Calculated properties

ZnGaAlTe3Se [P1] by r2SCAN and r2SCAN+rVV10 → refractive index n for polarisation along θ = 65° from z, φ = −49° from x 2.731, refractive index n for polarisation along θ = 89° from z, φ = 41° from x 2.804, refractive index n for polarisation along θ = 25° from z, φ = 134° from x 2.810